Simulation summary

zincblende SiGe, B$_{\mathrm{Ge}}$-V$_{\mathrm{Si}}$, an ordered alloy, charge -1, C3v symmetry, local vibrational mode: the 2nd highest of 3, in a phonon gap by PBEsol at r²SCAN's lattice (remark: its lab check passed, but had no case like this; the ground state's spin is unsure; another spin is lower in r2SCAN) -> harmonic frequency calculated in the 64-atom host supercell with one k-point 272 cm⁻¹
α-cristobalite SiO$_{2}$(101) with a single-silanol density of 4.9 nm⁻², band of the wag of CH2 bonded to two C (mixed with the twist of CH2 bonded to two C; 4 modes per cell) at the reacting site after the step O-H* + Ir(EtCp)(cod) → O-Ir(cod)* + EtCpH (cod = 1,5-cyclooctadiene), in-plane cell area of 1.6 nm² by r²SCAN+rVV10 (remark: such values missed their lab check in r2SCAN+rVV10; the product may have lower forms) -> intensity-weighted centroid of the harmonic frequencies 1339 cm⁻¹
adsorbate-free Ru(0001), band of the wag of NH2 bonded to two Ru (2 modes per cell) at the reacting site after the step N2H4 → NH2* + NH2* (N2H4 dissociates at its N-N bond), in-plane cell area of 1.0 nm² by PBEsol (remark: such values missed their lab check in r2SCAN+rVV10; the product may have lower forms) -> intensity-weighted centroid of the harmonic frequencies 686 cm⁻¹
adsorbate-free (0001) surface of the α polymorph of Al$_{2}$O$_{3}$, band of the antisymmetric Al-O stretch of O bonded to three Al and Mo (2 modes per cell) at the reacting site after the step MoCl5 → MoCl4* + Cl*, in-plane cell area of 1.4 nm² by rev-vdW-DF2 (remark: such values missed their lab check in r2SCAN+rVV10; the product may have lower forms; less sure, as it couples to atoms that were held) -> intensity-weighted centroid of the harmonic frequencies 698 cm⁻¹